First-principles data

## free-standing Hf₀.₅Zr₀.₅O₂ slab (parent phase: polar orthorhombic Pca21, orientation: (100), cation layers: 6), spontaneous polarization along c, alternate-plane Hf/Zr ordering, 1×2 surface cell, unterminated, 2 Lu_Hf and 1 V_O in a 51 Å² cell, dopants in the central cation layers
PBEsol on r2SCAN+rVV10 geometries results
remark: not checked against measurements; includes a rearrangement of a face
ΔE_sol for host + bixbyite Lu₂O₃ → Lu-doped host + monoclinic HfO₂: 0.448 eV per Lu

## B–H bond scission in adsorbed BH to give adatoms on fluorine-precovered Ir(211) (14.6 F atoms/nm²), periodic surface cell of 1.09 square nanometres
harmonic transition-state theory on RPBE//rev-vdW-DF2 results
remark: the layer rearranges into a higher form than its reference, and a lower one may exist; the layer has a lower arrangement that the search missed; the layer rearranges into a lower form than its reference
base-10 logarithm of the forward reaction rate constant in s⁻¹ at 200 °C: 8.2
base-10 logarithm of the forward reaction rate constant in s⁻¹ at 300 °C: 9.1
base-10 logarithm of the forward reaction rate constant in s⁻¹ at 400 °C: 9.7

## Si–N bond cleavage by water, assisted by acetic acid, in the aqueous phase for the silicon nitride cluster SiF₃–N(SiH₃)₂, 3 additional explicit H₂O, etchant at 1 mol L⁻¹, associative reaction path
r2SCAN-D4/SMD//B3LYP-D4 results
remark: this method missed its lab check; in ωB97M-V/SMD it lies below a neighboring minimum, so is no barrier from that side
Gibbs free energy of the second transition state (H transfer) relative to the separated reactants at 25 °C: -2.5 kJ/mol

## reaction Ni(CO)4* → Ni(CO)3* + CO* on Ni-terminated δ-Ni2Si(100) (axes b < a < c) precovered with 3.8 CO per nm², periodic surface cell of 1.05 square nanometres
harmonic transition-state theory on optB88-vdW//rev-vdW-DF2 results
remark: the same calculation in rev-vdW-DF2 missed its lab check on clean surfaces' barriers; the layer rearranges into a higher form than its reference, and a lower one may exist; only an estimate, as no saddle converged; may be too fast, as any rise to the separated fragments isn't counted
log₁₀ of the reaction probability per gas-surface collision at 300 °C, without blocking by the layer: 0.0

## amorphous SiO2 with 4.1 F per nm², etch step (*O)SiF3 + Cl(g) → *O• + SiClF3(g) (Cl• breaking the last Si-O back bond, from the Si side; once the site has reacted with 2 HF), at a site where one Si atom starts bonded to F at 1.56, F at 1.57, F at 1.57, O at 1.60 Å, 1.45 nm² cell
transition-state theory on HSE06-D3(BJ)//r2SCAN+rVV10 results
remark: this method missed its lab check on barriers; one patch of a glass that a learned potential made; one site of one small amorphous model; semilocal DFT tends to lower or remove radicals' barriers; the products lie above the transition state; the surface is metastable, as it has a lower form
log10(k/s⁻¹) from the adsorbed state at 25 °C: -13.2
log10(k/s⁻¹) from the adsorbed state at 250 °C: -2.3

## amorphous In-Ga-Zn oxide (In:Ga:Zn = 2:1:2), O atom (bonded to 3 In and 1 Zn; 3.87 Å from the defect) at two interstitial H from a split H2 (charge 0; as one H on metal and a hydroxyl; the metals nearest to either H are Zn at 1.6 Å, In at 2.7 Å, In at 2.8 Å, Zn at 2.8 Å and In at 3.1 Å)
DFT (r2SCAN) results
remark: such values missed their lab check; a learned potential made the glass
nuclear quadrupole coupling constant C_Q of ¹⁷O: 2.20 MHz
EFG asymmetry parameter η: 0.54

## dissociation of adsorbed SiHCl₃ into adsorbed SiHCl₂ and Cl on O-covered, Si-terminated tetragonal WSi₂(112) (12.9 O nm⁻²), periodic surface cell of 1.24 square nanometres
RPBE//rev-vdW-DF2 results
remark: not checked against measurements; the surface itself rearranges; may include a further rebuilding of the surface
surface reaction energy ΔE, each adsorbate in its own cell: -0.08 eV

## Si on Hf's site in a stack of monoclinic HfO2(001) between TiN(111) electrodes, 2.4 Å from the electrode's outer plane at interface 1, at a site bonded to 6 O, 6.3×10¹³ per cm²
LAK results
remark: one site in one model; the defect moves or rebonds away from this site
ΔN_Bader of the electrode due to the defect (positive for electrons gained): -0.13
atoms-in-molecules (AIM) net charge on the silicon atom: 1.59 e

## ZnMgSe₂ [P4̄m2, tetragonal], Bi dopant on a Mg site (BiMg), chemically ordered alloy
r2SCAN+rVV10 with HSE06 band edges + a polaron self-interaction correction results
remark: such peaks were too low in GaN
vertical emission energy for radiative hole capture by the 0 state: 1.31 eV

## A-type lanthanum sesquioxide, Ni dopant on a La site (NiLa), charge -2, spin 1/2, about C1 symmetry, nucleus: La with 7 O at 2.37 to 2.72 Å and 1 Ni at 3.02 Å, 3.02 Å from the atom with the most spin
hybrid DFT (HSE06) results
net unpaired spin inside the atomic Voronoi polyhedron: -0.007 electrons
l = 1 component of the spin population in the atom's PAW sphere: -0.001 electrons
d contribution to the site's PAW-sphere spin magnetisation: -0.003 electrons
f-electron spin density integrated over the atomic PAW sphere: -0.001 electrons

## gas-phase chlorination of tungstenocene dihydride by SiCl₄ to Cp2W(H)Cl, with SiHCl₃ as coproduct
ωB97M-V//ωB97X-D3(BJ) results
Eckart tunnelling correction κ for the highest-energy TS at 100 °C: 1
Eckart tunnelling correction κ for the highest-energy TS at 200 °C: 1
Eckart tunnelling correction κ for the highest-energy TS at 300 °C: 1
Eckart tunnelling correction κ for the highest-energy TS at 400 °C: 1

## lone Rh ad-atom on Al(100)
DFT (PBEsol) results
remark: the same calculation in r2SCAN+rVV10 missed its lab check on barriers; the adatom is metastable, as it's lower once it enters or rearranges the surface; it may sink or react before it hops; the adatom is partly embedded, or the surface buckles under it
minimum activation energy for surface diffusion by hopping: 0.369 eV

## splitting of surface-bound SiHCl₃ into adsorbed SiCl₃ and one hydrogen adatom on the silicon-terminated (101̄2) face of TaSi₂ precovered with 7.9 bromine atoms per square nanometer, periodic surface cell of 1.53 square nanometres
harmonic transition-state theory on r2SCAN+rVV10//rev-vdW-DF2 results
remark: the same calculation in rev-vdW-DF2 missed its lab check on clean surfaces' barriers; the surface itself rearranges; the layer has a lower arrangement that the search missed; the barrier may be too high, as the path starts above the reactants' lowest state; the layer rearranges into a higher form than its reference, and a lower one may exist; may include a further rebuilding of the surface; may be too fast, as any rise to the separated fragments isn't counted
base-10 logarithm of the forward reaction rate constant in s⁻¹ at 200 °C: -13.9
base-10 logarithm of the forward reaction rate constant in s⁻¹ at 300 °C: -9.3
base-10 logarithm of the forward reaction rate constant in s⁻¹ at 400 °C: -6.0

## near-interfacial O vacancy in the HfO₂/GaAs(001) heterostructure (Ga-terminated substrate), 0.4 Å into the amorphous HfO2 from interface 2, the lower cation-terminated (001) face of GaAs against HfO2, at a site bonded to 2 Ga + 1 Hf
hybrid DFT (HSE06) results
remark: one site in one model; one charge is only metastable; this method missed its lab check; includes rebonding
defect transition level above the valence band of GaAs for charge +1 → 0, without lattice relaxation after the transition: 0.73 eV
lattice relaxation energy following the vertical +1 → 0 transition: 0.95 eV
ΔQ between the relaxed geometries of charge states +1 and 0: 5.8 amu^½ Å

## zinc-blende gallium monoarsenide [F4̄3m, cubic], W dopant on a Ga site (WGa), charge state q = 0, spin S = 1/2, defect density 1×10²⁰ cm⁻³
r2SCAN + T-matrix and Boltzmann transport results
remark: this method missed its lab check; leaves out scattering by the defect's spin or reorientation; rough, as the forces aren't linear in the displacement; the force constants are rough; sensitive to a small gap between the defect's levels
average mass-only phonon-defect scattering rate at 0.5 THz: 0.032 ns⁻¹
average mass-only phonon-defect scattering rate at 1 THz: 0.85 ns⁻¹
average mass-only phonon-defect scattering rate at 1.5 THz: 16 ns⁻¹
average mass-only phonon-defect scattering rate at 2 THz: 61 ns⁻¹
average mass-only phonon-defect scattering rate at 3 THz: 23 ns⁻¹
average mass-only phonon-defect scattering rate at 4 THz: 7.9 ns⁻¹

## Si(111), with one Cl on each top Si atom, etch step (*Si)3SiCl + Br(g) → (*Si)2SiBrCl + *Si• (Br• breaking the Si-Si back bond), 1.15 nm² cell
rev-vdW-DF2//r2SCAN+rVV10 results
remark: r2SCAN+rVV10 missed its lab check on barriers; semilocal DFT tends to lower or remove radicals' barriers; without the halogen atom's spin-orbit coupling
relative energy of the transition state, with the separated reactants as zero: 0.51 eV

## HfZrO₄ (hafnium zirconate) [Pc, monoclinic], Ti–Ga complex (TiHf–GaHf), polar orthorhombic phase, Hf and Zr in alternate (001) planes, charge 0, spin 1/2, about C1 symmetry, nucleus: Zr with 7 O at 2.03 to 2.29 Å, 3.53 Å from the atom with the most spin
PBEsol on HSE06 geometries results
remark: hardly checked against measurements for such a metal; a lower, rearranged state exists; the isotropic part lacks core polarization
⁹¹Zr anisotropic hyperfine coupling constant b (A∥ = a + 2b): -0.52 MHz

## MoO₂Cl₂ on AlN(101̄0) with every surface Al bonded to one F and every surface N bonded to one H, molecular adsorbate, areal density 1.08 nm⁻²
r2SCAN+rVV10 results
slab deformation energy: 0.11 eV
deformation energy of the adsorbate: 0.69 eV
interaction energy of the deformed adsorbate and surface: -1.69 eV
non-local van der Waals contribution to the adsorption energy: -0.40 eV
ΔZPVE upon adsorption: 0.03 eV
highest adsorbate harmonic frequency: 1047 cm-1

## ZnInGaO4 [R3m], P on O's site, ordered model, (3 Ga + 1 Zn)-coordinated O site, charge -1
PBEsol (partly with r2SCAN force constants) + T-matrix results
remark: not checked against measurements; the defect's scattering is probably a little low; a charged defect's resonance can depend on the cell's size; the real, disordered material conducts heat much less well
frequency of the lowest phonon-scattering resonance, sharp or broad, determined from scattering phase shifts: 1.9 THz

## third transition state in the aqueous cleavage of the Si-O bond of Si(OH)2-O in the ring Si(OH)2O(SiH2O)3 (a cluster model of SiO2) by H3PO4 with H3O⁺, 3 further explicit waters, etchant at 1 mol/L, its parts already together, associative path; at this point: Si-O breaks and 2 H transfers
B3LYP-D4/C-PCM results
r(Si–O_leaving): 1.871 Å
magnitude of the imaginary wavenumber: 598 cm-1

## interstitial N₂ in a-InGaZnO with In:Ga:Zn = 2:2:1, adjacent to a void, where the charge 0 state is an N₂ molecule with no metal bound to either N, Fermi energy at the conduction band edge, relative to gaseous N₂
hybrid DFT (HSE06) results
remark: a learned potential made the glass; not checked against measurements; without dispersion; one site in one model; includes a lasting rearrangement of the glass
formation energy at charge 0: 1.24 eV

## GaN(101̄0) with adsorbed NH₂ (one per top Ga) and H (one per top N), reaction NH2* + N2H4 → NHNH2* + NH3 (surface group's replacement), 0.99 nm² simulation cell
ωB97M-V//r2SCAN+rVV10 results
remark: not checked against measurements
adsorption energy before reaction, E(adsorbed) − E(separated): -0.55 eV
reaction energy from separated reactants to separated products: -0.01 eV
energy of the separated products relative to the separated reactants, at the best site found: -0.17 eV
E(adsorbed products) − E(separated reactants), before desorption: -0.40 eV
E_des of the gaseous product: 0.39 eV

## β-gallium sesquioxide, Ge–Ca complex (GeGa–CaGa), Ga site (6 × O, 1.94–2.07 Å) + Ga site (4 × O, 1.84–1.87 Å), q = 0
DFT (r2SCAN) results
net atomic charge from Bader analysis for one O atom 4.9 Å from the center of the defect: -1.30 e

## interstitial P in the subsurface of ferromagnetic Ni(100), P areal density 1.8 nm⁻², energetically preferred site between 2.15 and 4.3 Å deep
rev-vdW-DF2 results
height of the phosphorus atom over the uppermost atoms of the pristine surface: -3.62 Å
shortest d(P–Ni): 2.00 Å
Bader charge on P: 0.11 e
change in slab magnetic moment: -2.9 Bohr magnetons